Calculated properties

Rh3P3I5F [P31m, No. 157]
functional: LDA+SOC
theoretical band-gap energy: 0.00 eV